Crystal; Symmetry; Functional; Remark; Relative permittivity εr (electronic contribution, averaged over directions); Mean long-wavelength refractive index
KCd2GaSe4; I-4; r2SCAN meta-GGA; doubtful; 5.835; 2.416